formula  space group  system  experiment  method  remark  result
B13C2  R-3m  -  -  DFT (r2SCAN)  -  unit-cell parameter a referred to hexagonal axes 5.646 Å; c-axis length of the hexagonal unit cell 12.091 Å
anatase TiO2 with 2 Lu for Ti and 1 O vacancy in 8 formula units  -  lowest arrangement found, stress-free, space group P1, the ideal anatase cell's axes a ≤ b  -  r²SCAN+rVV10  not checked against measurements; the anatase cell is probably only metastable; the anatase cell is partly reconstructed  unit-cell dimension a 3.528 Å; b 3.709 Å; c-axis length 10.522 Å; volume per f.u. 34.28 Å^3; maximum deviation from 90° of the angles between lattice vectors 4.1 degrees
LuAuIn  #189  -  a = 7.635, c = 3.82 Å (Fe2P type, X-ray powder diffraction)  DFT (r2SCAN)  -  unit cell dimension a 7.672 Å; c-axis length 3.846 Å
polar Pca2₁ phase of Hf0.5Zr0.5O2 with 6.25 cat.% Sn  -  stress-free, one quasi-random Hf15Zr15Sn2O64 cell  -  DFT (r2SCAN)  not checked against measurements  a-axis length 5.275 Å; lattice parameter b 5.047 Å; unit-cell parameter c 5.080 Å